Simulation summary

anatase TiO2 with 2 Sc for Ti and 1 O vacancy in 12 formula units, lowest arrangement found, stress-free | PBEsol (remark: the same calculation in r2SCAN+rVV10 missed its lab check; the rutile cell can't hold a distortion that may lower it; these methods wrongly put other TiO2 phases below rutile) | total energy referenced to the rutile polymorph -76.4 meV per formula unit
brookite TiO2 with 2 Sr for Ti and 2 O vacancies in 8 formula units, lowest-energy config. found, stress σ = 0 | r²SCAN+rVV10 (remark: this method missed its lab check; the rutile cell is probably only metastable; the rutile cell is partly reconstructed; functionals give different forms of the rutile cell; the brookite cell is probably only metastable; the brookite cell is partly reconstructed; these methods wrongly put other TiO2 phases below rutile; the brookite cell's phonons weren't tested) | total energy referenced to the rutile polymorph -93.1 meV per formula unit
anatase TiO2 co-doped with 1 Al substituting for Ti and 1 interstitial H per 8 formula units, lowest-energy config. found, stress σ = 0 | LDA (remark: the same calculation in r2SCAN+rVV10 missed its lab check; these methods wrongly put other TiO2 phases below rutile) | total energy referenced to the rutile polymorph -3.0 meV per formula unit
brookite TiO2 alloyed with Si on the Ti sublattice (2 Si per 8 formula units), 1 SQS cell, stress = 0 | PBEsol (remark: the same calculation in r2SCAN+rVV10 missed its lab check; these methods wrongly put other TiO2 phases below rutile; the brookite cell's phonons weren't tested) | total energy referenced to the rutile polymorph -46.7 meV per formula unit
anatase-type TiO2 containing 1 oxygen vacancy and 1 Ti-site Be for every 12 formula units, lowest-energy config. found, stress σ = 0 | r²SCAN+rVV10 (remark: this method missed its lab check; these methods wrongly put other TiO2 phases below rutile) | total energy referenced to the rutile polymorph -10.3 meV per formula unit
α-PbO2-type TiO2 supercell (8 formula units) containing 3 Hf on the Ti sublattice, 1 SQS cell, stress = 0 | PBEsol (remark: the same calculation in r2SCAN+rVV10 missed its lab check; these methods wrongly put other TiO2 phases below rutile; the α-PbO2-type cell's phonons weren't tested) | total energy referenced to the rutile polymorph -30.4 meV per formula unit
anatase TiO2:Nd,Ta (1 Nd and 1 Ta at Ti sites, 8-formula-unit cell), lowest-energy config. found, stress σ = 0 | PBEsol (remark: the same calculation in r2SCAN+rVV10 missed its lab check; functionals give different forms of the rutile cell; these methods wrongly put other TiO2 phases below rutile) | total energy referenced to the rutile polymorph -95.4 meV per formula unit
tantalum- and nitrogen-doped TiO2 anatase (2 Ta in place of titanium and 2 N in place of oxygen in 8 formula units), lowest-energy config. found, stress σ = 0 | LDA (remark: the same calculation in r2SCAN+rVV10 missed its lab check; these methods wrongly put other TiO2 phases below rutile) | total energy referenced to the rutile polymorph -60.0 meV per formula unit
anatase TiO2 co-doped with 1 Gd substituting for Ti and 1 interstitial H per 8 formula units, lowest-energy config. found, stress σ = 0 | PBEsol (remark: the same calculation in r2SCAN+rVV10 missed its lab check; these methods wrongly put other TiO2 phases below rutile) | total energy referenced to the rutile polymorph -54.2 meV per formula unit
Ti-site co-substituted α-PbO2-type TiO2 (1 Ga + 1 Ta, 8-f.u. cell), lowest-energy config. found, stress σ = 0 | PBEsol (remark: the same calculation in r2SCAN+rVV10 missed its lab check; these methods wrongly put other TiO2 phases below rutile; the α-PbO2-type cell's phonons weren't tested) | total energy referenced to the rutile polymorph -27.1 meV per formula unit
TiO2 (anatase, 8 f.u.) with V on 2 of the Ti sites and N on 2 of the O sites, lowest-energy config. found, stress σ = 0 | r²SCAN+rVV10 (remark: this method missed its lab check; these methods wrongly put other TiO2 phases below rutile) | total energy referenced to the rutile polymorph -23.9 meV per formula unit
α-PbO2-type TiO2 supercell (16 formula units) containing 1 Ge on the Ti sublattice, at zero stress | HSE06 on r²SCAN+rVV10 geometries (remark: the same calculation in r2SCAN+rVV10 missed its lab check; these methods wrongly put other TiO2 phases below rutile; the α-PbO2-type cell's phonons weren't tested) | total energy referenced to the rutile polymorph -1.5 meV per formula unit